With PBEsol, we obtain for Sc2GeO2 (I4/mmm) a heat of formation of -2.44 eV per atom.